1. single N-for-Ti substitution 1.3 Å under the Al-terminated (110) face of γ-phase TiAl, hkl relative to the 4-atom cell axes, relaxed N position is off-site: RPBE on rescaled rev-vdW-DF2 geometries (remark: the same calculation in rev-vdW-DF2 missed its lab check on pure metals) substitution energy (N taken from gaseous NH3 minus 3/2 H2, Ti returned to solid Ti) 1.16 eV, segregation energy (from the like site 4.2 Å deep, negative if this site is favored) 0.27 eV
2. baddeleyite (zirconia), vacancy–Cl complex (V(Zr)–Cl(O)), charge-state-specific ground-state geometry: r2SCAN (remark: not checked against measurements) lowest principal value of the elastic dipole (positive if it expands the crystal) (charge -3, Fermi level at the valence band top) 5.1 eV, middle principal value of the elastic dipole (positive if it expands the crystal) (charge -3, Fermi level at the valence band top) 8.6 eV, highest principal value of the elastic dipole (positive if it expands the crystal) (charge -3, Fermi level at the valence band top) 19.6 eV